Calculated properties

Task: estimate the r²SCAN result for Hf6ScN8 [Fm-3m].
Answer: small-sphere absorption in water over the 400–700 nm range 19 μm²/μm³ and small-sphere absorption in water over the 700–1350 nm range 24 μm²/μm³

Q: What does r²SCAN give for Pd5Mn2Mg [I4/mmm]?
A: The calculated band gap is 0.00 eV.

Task: estimate the r²SCAN result for Zr2AlSe [Cmcm].
Answer: single-crystal elastic constant C11 151 GPa, single-crystal elastic constant C12 59.5 GPa, single-crystal elastic constant C13 106 GPa, single-crystal elastic constant C22 174 GPa, single-crystal elastic constant C23 56.0 GPa and single-crystal elastic constant C33 186 GPa

Q: What does r2SCAN+U shifted to the HSE06 gap give for Li4MnV3P4O16 [Pm]?
A: The n(0) is 1.70, the high-frequency dielectric constant ε∞ is 2.90, the RI at 589 nm is 1.72, the long-wavelength Δn is 0.025, the Δn at 589 nm is 0.026 and the Abbe number (νd) is 59.

Q: What does r2SCAN + SOC give for NbAuF10 [P-1]?
A: The spin-orbit-induced spin splitting in the valence band is 0.00 meV, the spin-splitting parameter α of the valence band is 0.00 eV Å, the SOC-induced conduction-band spin splitting is 0.00 meV and the CB spin-splitting coefficient α is 0.00 eV Å.

Task: estimate the r2SCAN+rVV10 result for La6CAs2 [P21/c].
Answer: V/N 28.8 Å³/atom

Task: estimate the r²SCAN result for Ni2Ba2Sb2N [C2/m].
Answer: bulk elastic modulus 52 GPa

Q: What does r²SCAN give for ordered Ge0.4375Si0.5625 [P1]?
A: The average QTAIM atomic volume of Ge is 22.9 Å³ and the average QTAIM atomic volume of Si is 19.9 Å³.

Q: What does r2SCAN+rVV10 shifted to the HSE06 gap give for AuLaBaTe2Se [Cmcm]?
A: The n(0) is 2.88, the high-frequency dielectric constant ε∞ is 8.31, the RI at 589 nm is 3.39, the long-wavelength Δn is 0.021, the Δn at 589 nm is 0.157 and the direct absorption onset at α = 1 μm⁻¹ is 1.97 eV.

Q: What does r²SCAN give for TiMg4N4 [P-1]?
A: The average QTAIM atomic volume of Mg is 5.3 Å³, the average QTAIM atomic volume of Ti is 8.4 Å³ and the average QTAIM atomic volume of N is 19.3 Å³.

Q: What does r2SCAN+U give for Ti4Ca4O11 [Pm]?
A: The bulk elastic modulus is 143 GPa.

Task: estimate the r²SCAN result for Hf7CaO15 [P1].
Answer: me* (DOS) 6.3 m_0, Nc at 300 K 4e+20 cm^-3, energy separation between the two lowest conduction bands 0.03 eV, hole effective mass mp* 2.5 m_0, mdh* 3.4 m_0 and NV (300 K) 1.6e+20 cm^-3